Calculated properties

Ba2Pd5Au12 [R-3m], temperature: 900 / PET-MAD / thermal expansion anisotropy (α_max − α_min along the cell axes) from 300 K to 900 K in MD with a universal potential 3.6 ppm/°C